1. bilayer WSSe with the Se–Se interface (S–W–Se/Se–W–S) and AbA BcB stacking, biaxially strained by -2%, stacking written from the bottom layer up, anion sites capitalized: LDA (remark: not checked against measurements) interlayer distance between facing atomic planes 3.174 Å, dipole potential step (upper vacuum relative to lower vacuum) -38.4 mV, rigid-layer shear (C) mode frequency 16.1 cm^-1, out-of-plane rigid-layer mode frequency 25.8 cm^-1, energy difference between the two topmost valence bands at K 52 meV, ⟨φ⟩_top − ⟨φ⟩_bottom (layer averages of the electrostatic potential at the atoms) -34.6 mV
2. bilayer of α-In2Se3-type Ga2Te3 (fourfold side down) in AbBcA BaAcB stacking, stacking written from the bottom layer up, anion sites capitalized: optB86b-vdW (remark: not checked against measurements; rough, as the gap is nearly or fully closed; a layer's own planes slip at some shifts, so it may keep its form only by symmetry; sensitive to the choice of valence shells) interlayer distance between facing atomic planes 3.283 Å
3. parallel CdI2-type ZnBr2-on-ZrS2 bilayer in AbC AbC registry, stacking notation starts at the bottom, capitals mark anions, common in-plane lattice imposed on the layers: rev-vdW-DF2 (remark: not checked against measurements; sensitive to the choice of valence shells) interlayer distance between facing atomic planes 3.089 Å
4. a bilayer of HfSSe (Se-Hf-S from the bottom) on HfSSe (S-Hf-Se from the bottom) in AbC AbC stacking, sites lettered from the bottom, anions in capitals: optB86b-vdW (remark: not checked against measurements; sensitive to the choice of valence shells) interlayer distance between facing atomic planes 3.029 Å
5. bilayer of SnSSe (S-Sn-Se from the bottom) in AbC BaC stacking, stacking written from the bottom layer up, anion sites capitalized: r2SCAN+rVV10 interlayer distance between facing atomic planes 3.070 Å, rigid-layer shear (C) mode frequency 17.9 cm^-1, out-of-plane rigid-layer mode frequency 28.2 cm^-1
6. PtSSe(S-Pt-Se)/GaS in AbbA BaC stacking, PtSSe on top and its atoms listed from the bottom, stacking notation starts at the bottom, capitals mark anions, common in-plane lattice imposed on the layers: r2SCAN+rVV10 (remark: not checked against measurements) interlayer distance between facing atomic planes 3.107 Å, dipole potential step (upper vacuum relative to lower vacuum) 622.4 mV, rigid-layer shear (C) mode frequency 15.3 cm^-1, out-of-plane rigid-layer mode frequency 29.7 cm^-1, transferred electron density Δn (bottom layer → top layer) 3.33 ×10¹² cm⁻²
7. bilayer of GaSe-type Ga2SSe (Se-Ga-Ga-S from the bottom) on ZrS2 in AbC AbbA stacking, stacking notation starts at the bottom, capitals mark anions, common in-plane lattice imposed on the layers: r2SCAN+rVV10 (remark: not checked against measurements) interlayer distance between facing atomic planes 3.125 Å, dipole potential step (upper vacuum relative to lower vacuum) -135.0 mV, rigid-layer shear (C) mode frequency 17.4 cm^-1, out-of-plane rigid-layer mode frequency 33.2 cm^-1, transferred electron density Δn (bottom layer → top layer) -2.23 ×10¹² cm⁻²
8. a bilayer of MoSSe (Se-Mo-S from the bottom) on MoSSe (S-Mo-Se from the bottom) in AbA BcB stacking, at -2% biaxial strain, sites lettered from the bottom, anions in capitals: optB86b-vdW (remark: not checked against measurements; sensitive to the choice of valence shells) interlayer distance between facing atomic planes 3.263 Å
9. a parallel bilayer of MoSi2N4 in AbBcBbA BcCaCcB stacking, under a vertical pressure of 1 GPa, sites lettered from the bottom, anions in capitals: r2SCAN+rVV10 (remark: not checked against measurements) interlayer distance between facing atomic planes 2.911 Å, dipole potential step (upper vacuum relative to lower vacuum) 159.4 mV, rigid-layer shear (C) mode frequency 20.7 cm^-1, out-of-plane rigid-layer mode frequency 39.1 cm^-1, ⟨φ⟩_top − ⟨φ⟩_bottom (layer averages of the electrostatic potential at the atoms) 154.9 mV, transferred electron density Δn (bottom layer → top layer) -3.32 ×10¹² cm⁻²
10. a bilayer of GaSe-type GaInS2 (S-Ga-In-S from the bottom) on SnS2 in AbC AccA stacking, sites lettered from the bottom, anions in capitals, strained to a common lattice: r2SCAN+rVV10 (remark: not checked against measurements) interlayer distance between facing atomic planes 3.106 Å, dipole potential step (upper vacuum relative to lower vacuum) -390.0 mV, rigid-layer shear (C) mode frequency 16.9 cm^-1, out-of-plane rigid-layer mode frequency 30.5 cm^-1, transferred electron density Δn (bottom layer → top layer) -1.94 ×10¹² cm⁻²
11. bilayer of ZrSSe (S-Zr-Se from the bottom) in AbC AcB stacking, stacking written from the bottom layer up, anion sites capitalized: rev-vdW-DF2 (remark: not checked against measurements; sensitive to the choice of valence shells) interlayer distance between facing atomic planes 3.038 Å
12. a bilayer of boron phosphide on WSSe (S-W-Se from the bottom) in AbA Ba stacking, sites lettered from the bottom, anions in capitals, strained to a common lattice: r2SCAN+rVV10 (remark: not checked against measurements) interlayer distance between facing atomic planes 3.643 Å, dipole potential step (upper vacuum relative to lower vacuum) 762.8 mV, rigid-layer shear (C) mode frequency 12.0 cm^-1, out-of-plane rigid-layer mode frequency 49.9 cm^-1, transferred electron density Δn (bottom layer → top layer) -2.85 ×10¹² cm⁻²
13. a bilayer of SnSSe (Se-Sn-S from the bottom) on PtSe2 in AbC AcB stacking, sites lettered from the bottom, anions in capitals, strained to a common lattice: LDA (remark: not checked against measurements; rough, as the gap is nearly or fully closed) interlayer distance between facing atomic planes 2.728 Å, dipole potential step (upper vacuum relative to lower vacuum) -9.0 mV, rigid-layer shear (C) mode frequency 19.8 cm^-1, out-of-plane rigid-layer mode frequency 26.7 cm^-1
14. bilayer of GaSe-type Ga2SeTe (Te-Ga-Ga-Se from the bottom) on SnSe2 in AbC AccA stacking, stacking notation starts at the bottom, capitals mark anions, common in-plane lattice imposed on the layers: optB86b-vdW (remark: not checked against measurements; rough, as the gap is nearly or fully closed; sensitive to the choice of valence shells) interlayer distance between facing atomic planes 3.167 Å
15. bilayer with ZrS2 below and SnSSe above, AbC AcB stacking, SnSSe layered Se-Sn-S from the bottom, stacking notation starts at the bottom, capitals mark anions, common in-plane lattice imposed on the layers: r2SCAN+rVV10 (remark: not checked against measurements) interlayer distance between facing atomic planes 3.088 Å, dipole potential step (upper vacuum relative to lower vacuum) -235.7 mV, rigid-layer shear (C) mode frequency 17.6 cm^-1, out-of-plane rigid-layer mode frequency 34.5 cm^-1, transferred electron density Δn (bottom layer → top layer) -1.51 ×10¹² cm⁻²
16. parallel-aligned GaS homobilayer with AbbA-BccB stacking order, out-of-plane pressure of 4 GPa, stacking labeled bottom to top, anions in uppercase: LDA (remark: not checked against measurements) interlayer distance between facing atomic planes 2.615 Å, dipole potential step (upper vacuum relative to lower vacuum) -49.9 mV, rigid-layer shear (C) mode frequency 30.5 cm^-1, out-of-plane rigid-layer mode frequency 54.5 cm^-1, ⟨φ⟩_top − ⟨φ⟩_bottom (layer averages of the electrostatic potential at the atoms) -50.9 mV
17. a bilayer of α-In2Se3-type Al2Te3 (fourfold side down) in AbBcA CbBaC stacking, sites lettered from the bottom, anions in capitals: r2SCAN+rVV10 (remark: rough, as the gap is nearly or fully closed) interlayer distance between facing atomic planes 3.567 Å, rigid-layer shear (C) mode frequency 11.1 cm^-1, out-of-plane rigid-layer mode frequency 20.0 cm^-1
18. parallel bilayer of CdI2-type CaBr2 in AbC AbC stacking, stacking written from the bottom layer up, anion sites capitalized: LDA (remark: not checked against measurements) interlayer distance between facing atomic planes 2.980 Å, rigid-layer shear (C) mode frequency 16.1 cm^-1, out-of-plane rigid-layer mode frequency 31.7 cm^-1